According to AM05, K3SbS4 (potassium tetrathioantimonate) [I-43m, cubic] has a computed smallest direct gap of 2.343 eV.
At the GFN1-xTB (tight binding) level, Ge2 Si3 Sn1 [P3m1, trigonal] ((0001) in-plane biaxial strain of +2.4%) shows a volume of 25.0 Å³ per atom.
According to GW (G0W0@PBE), tetragonal perovskite barium titanium oxide ((001) in-plane biaxial strain of -1%) has a computed smallest direct gap of 3.848 eV. Experiment gives unstrained BaTiO3 (tetragonal, P4mm) a smallest direct gap of 3.05 eV (single crystal, 298 K, from k^2 extrapolation, optical absorption edge).
According to WC, hcp elemental ruthenium (under 8 GPa) has a density of states within about 0.2 eV of the Fermi level of 0.783 states/eV per atom.
At the PBE level, Al2 Lu1 O6 Sc1 [R3, rhombohedral] (in the ScGaAl2O6 lattice) shows a mean electron mass of 2.62 electron masses.
At the PBE+U level, La3 Mn1 O8 Sn1 [Cmcm, orthorhombic] shows an energy of formation of -2.96 eV per atom.
According to PET-MAD-S 1.6+D3(BJ) (machine-learned potential), ScAgF4 [R-3m] has a bulk modulus of 89 GPa.
According to PBE, beta-tritin tetranitride [P6_3/m, hexagonal] has a lattice constant a of 8.941 Å, a lattice constant c of 3.471 Å, a density of 5.696 g/cm³, a mean distance to the nearest neighbour of 2.052 Å, a shortest distance from N to its first shell of neighbours of 2.049 Å and a longest distance from N to its first shell of neighbours of 2.078 Å. As measured, Sn3N4 (γ, spinel, Fd-3m) has a density of 7.42 g/cm³.